With MS-PBEl, we obtain for SrPt2Cd4 (P42/mnm) a density of states within about 0.4 eV of the Fermi energy of 0.357 states/eV per atom.

Calculations on a sheet of Ag2TcBr6 with HSE06 hybrid DFT (remark: doubtful: the cells may differ in a second way, such as a distortion that only some of them made, so their differences needn't come from the stated change) yield a density of states within about 0.4 eV of the Fermi energy of 0.547 states/eV per atom.

With HSE06 hybrid DFT, we obtain for Cd_{Cr} in Cu2Cr3TaS8 (R-3m, rhombohedral) (1 in 6) (remark: not the ground state) a density of states within about 0.4 eV of the Fermi energy of 0.227 states/eV per atom, a DOS spin polarization near E_F of 39.26 %, a total magnetic moment per cell of 14.24 μB and a maximum local spin moment of 2.989 μB.

Calculations on Hg_{Zn} in Mg2Zn3Al (R-3m, rhombohedral) (1 in 12) with DFT (PBEsol) yield a density of states within about 0.4 eV of the Fermi energy of 0.333 states/eV per atom.

Calculations on Zn_{Si} in Mg2LaSi2 (P4/mmm, tetragonal) (1 in 16) with HSE06 hybrid DFT yield a density of states within about 0.4 eV of the Fermi energy of 0.274 states/eV per atom.

Calculations on La3IrPd2Sn3 (P-62m, hexagonal) with r2SCAN meta-GGA yield a density of states within about 0.4 eV of the Fermi energy of 0.427 states/eV per atom.

Calculations on Ti6CuZn (P4/mmm) with HSE06 hybrid DFT yield a density of states within about 0.4 eV of the Fermi energy of 0.915 states/eV per atom.

With r2SCAN+SOC, we obtain for V_{Zr}^{0} in ZrNb5N6 (P-6m2, hexagonal) (48-atom cell) a density of states within about 0.4 eV of the Fermi energy of 0.237 states/eV per atom.

Calculations on Hf3Zr3CoSb2 (P-62m, hexagonal) with OFR2 yield a density of states within about 0.4 eV of the Fermi energy of 0.814 states/eV per atom.

Calculations on Zr_{Nb}^{0} in ZrNbN2 (P63mc, hexagonal) (32-atom cell) with HSE06 hybrid DFT yield a density of states within about 0.4 eV of the Fermi energy of 0.306 states/eV per atom.

Calculations on a neutral Hf vacancy in HfTi4C5 (I4/m) (40-atom cell) with HSE06 hybrid DFT yield a density of states within about 0.4 eV of the Fermi energy of 0.162 states/eV per atom.

With r2SCAN meta-GGA, we obtain for S_{P} in ordered CaNi2P0.5As1.5 (P-4m2, tetragonal) (1 in 4) a density of states within about 0.4 eV of the Fermi energy of 0.559 states/eV per atom.

Calculations on YMo2Si2C (P4/mmm) with DFT (PBEsol) yield a density of states within about 0.4 eV of the Fermi energy of 0.538 states/eV per atom.

With DFT (PBEsol), we obtain for substitutional K on the Ti site in Ti2Rh (I4/mmm) (1-in-18 replacement) a density of states within about 0.4 eV of the Fermi energy of 0.794 states/eV per atom.

Calculations on V_{Ti}^{0} (site 1 of 2) in Ti3Ir (Immm, orthorhombic) (36-atom cell) with r2SCAN+SOC yield a density of states within about 0.4 eV of the Fermi energy of 0.999 states/eV per atom.

With r2SCAN+SOC, we obtain for Cd_{Nb} in D022 NbPd3 (20% Cd) a density of states within about 0.4 eV of the Fermi energy of 0.502 states/eV per atom.

With HLE17, we obtain for Si8C2Sn3Ge3 (C2) a density of states within about 0.4 eV of the Fermi energy of 0.081 states/eV per atom.

With HSE06 hybrid DFT, we obtain for ZrCu5Al7 (C2) a density of states within about 0.4 eV of the Fermi energy of 0.203 states/eV per atom.

With mBEEF, we obtain for CaAuIn (Pnma, orthorhombic) a density of states within about 0.4 eV of the Fermi energy of 0.422 states/eV per atom.

Calculations on H substituting for N in theta-TaN (P-6m2) (25% H) with HSE12 yield a density of states within about 0.4 eV of the Fermi energy of 0.217 states/eV per atom.

Calculations on H_{i}^{0} in V3MnGa2C2 (P3m1, trigonal) (32-atom cell) with r2SCAN+rVV10 yield a density of states within about 0.4 eV of the Fermi energy of 0.440 states/eV per atom, a DOS spin polarization near E_F of -18.36 % and a maximum local spin moment of 2.707 μB.

With WC, we obtain for Hf2Ti2Al3 (Cmmm, orthorhombic) a density of states within about 0.4 eV of the Fermi energy of 0.616 states/eV per atom.

With mBEEF, we obtain for LaMnOTe2 (C2/m, monoclinic) (remark: not the ground state) a density of states within about 0.4 eV of the Fermi energy of 0.200 states/eV per atom and a maximum local spin moment of 4.322 μB.

With DFT-LDA, we obtain for Hf2PtPb (P4/mmm, tetragonal) a density of states within about 0.4 eV of the Fermi energy of 0.865 states/eV per atom.

Calculations on Sr4Mg4GaSn3 (Pm, monoclinic) with DFT (PBEsol) yield a density of states within about 0.4 eV of the Fermi energy of 0.342 states/eV per atom and a ΔE_mix vs. Pnma SrMgSn and Pnma SrMgGa of 2.865 meV per atom.

Calculations on V_{Te}^{0} in TaPd6Te (P4/mmm, tetragonal) (32-atom cell) with HSE06 hybrid DFT yield a density of states within about 0.4 eV of the Fermi energy of 0.350 states/eV per atom.

Calculations on Co_{Fe} (8-fold site) in Fe3Ni (P2/m, monoclinic) (16.7% Co) with DFT-LDA yield a density of states within about 0.4 eV of the Fermi energy of 1.122 states/eV per atom, a DOS spin polarization near E_F of -39.45 %, a total magnetic moment per cell of 15.71 μB and a maximum local spin moment of 2.526 μB.

Calculations on Cl substituting for Se (next to 5 Ag and 1 Te) in Ag4TeSe5 (I4/m) (1 in 15) with r2SCAN+SOC yield a density of states within about 0.4 eV of the Fermi energy of 0.431 states/eV per atom.

Calculations on Ta2VFe (Pm-3m) with TM yield a density of states within about 0.4 eV of the Fermi energy of 0.781 states/eV per atom.

With MS-B86bl, we obtain for B19 WIr a density of states within about 0.4 eV of the Fermi energy of 0.617 states/eV per atom.

Calculations on a neutral Al-on-Si antisite in RuRhAlSi (F-43m) (32-atom cell) with HISS yield a density of states within about 0.4 eV of the Fermi energy of 0.131 states/eV per atom.

Calculations on Ti3AgS6 (P-31c) with DFT (PBEsol) yield a density of states within about 0.4 eV of the Fermi energy of 0.410 states/eV per atom.